the reaction Ru(C6H6)(tmm)* + O* → Ru(tmm)* + cyclo[CH(O)CHCHCHCHCH]* on Ru(0001), tmm: trimethylenemethane; harmonic transition-state theory on optB88-vdW//rev-vdW-DF2 (remark: the same calculation in rev-vdW-DF2 missed its lab check on barriers; only an estimate, as no saddle converged); log10 of the forward rate constant in s⁻¹ (200 °C, per site at unit coverages): -2.5; log10 of the forward rate constant in s⁻¹ (300 °C, per site at unit coverages): 0.0; log10 of the forward rate constant in s⁻¹ (400 °C, per site at unit coverages): 1.8; log10 of the backward rate constant in s⁻¹ (300 °C, per site at unit coverages): -10.5
the reaction BF* → B* + F* on Mo(110); harmonic transition-state theory on optB88-vdW//rev-vdW-DF2 (remark: the same calculation in rev-vdW-DF2 missed its lab check on barriers); log10 of the forward rate constant in s⁻¹ (200 °C): -2.6; log10 of the forward rate constant in s⁻¹ (300 °C): 0.0; log10 of the forward rate constant in s⁻¹ (400 °C): 1.9; log10 of the backward rate constant in s⁻¹ (300 °C, per site at unit coverages): 3.4